Calculated properties

At the r2SCAN+rVV10 level, ordered MgTe₀.₂Se₀.₈ (118) in I4̄m2 shows a surface energy of 0.7 J/m².

At the r2SCAN level, the (211) surface of PbNbO3 in Imma (remark: perhaps lowered by a distortion) shows a surface energy of 0.6 J/m².

At the r2SCAN level, Sn₃BaO₄ (0001) in R3m shows a surface energy of 0.2 J/m².

According to PBEsol, the (210) surface of RhBe in Pm-3m has a surface energy of 2.8 J/m².

At the PBEsol level, ZrY₂N₃ (101̄3) in P3̄m1 shows a surface energy of 1.7 J/m².

At the r2SCAN level, SnZrSe₄ (001) in Imm2 shows a surface energy of 0.1 J/m².

In the lab, ZnTe (F-43m) shows a surface energy of 0.56 J/m² ((110) face, fracture energy, fracture experiments). At the r2SCAN level, cubic zinc telluride (211) shows a surface energy of 0.5 J/m².

At the r2SCAN level, Al₅FeMn₄ (103) in P4/mmm shows a surface energy of 1.7 J/m².

At the r2SCAN level, Bi₄O₄Se₃ (201) in Cm shows a surface energy of 0.4 J/m².

According to r2SCAN, Fe₂La₂Se₅ (061) in Cmc2₁ (remark: may be polar) has a surface energy of 0.5 J/m².

At the r2SCAN level, calcium metatantalate (110) in Pbcn shows a surface energy of 1.1 J/m².

At the r2SCAN level, barium metavanadate (011) in C222 (remark: may be polar) shows a surface energy of 0.6 J/m².

At the r2SCAN level, the (110) surface of Cd2Ge2As3P in C2 shows a surface energy of 0.7 J/m².

At the r2SCAN level, HfCuCsSe₃ (130) in Cmcm shows a surface energy of 0.3 J/m².

According to r2SCAN, ordered Mg₀.₅Zn₀.₅Te (113) in P4̄m2 has a surface energy of 0.5 J/m².

At the PBEsol level, Ag₁₅Sr₂Na₂ (022̄1) in R3̄m shows a surface energy of 0.8 J/m².

According to r2SCAN+rVV10, Bi₈Te₃ (0001) in R3̄m has a surface energy of 0.2 J/m².

According to r2SCAN, the (10-11) surface of Zr5Sn3N in P63/mcm has a surface energy of 1.6 J/m².

According to r2SCAN+rVV10, the (01-18) surface of gamma-InSe in R3m (remark: may be polar) has a surface energy of 0.5 J/m².

According to r2SCAN, Pt₅Ge (111) in C2/m (remark: perhaps lowered by a distortion) has a surface energy of 1.4 J/m².

At the r2SCAN level, mullite-type Al₅O₉B (011) (remark: may be polar) shows a surface energy of 1.6 J/m².

At the r2SCAN level, SnMg₃Cs₂P₄ (001) in Cm (remark: may be polar) shows a surface energy of 0.4 J/m².

At the r2SCAN level, TlAs (201) in C2/m shows a surface energy of 0.2 J/m².

At the r2SCAN level, the (101) surface of KSrNb2O6 in P4/mmm shows a surface energy of 1.3 J/m².